We ran DFT-r2SCAN on Hf2V3Os (R-3m) and found that its optical reflectivity at a wavelength of 589 nm is 67.02 % and its refractive index at 193 nm is 1.405.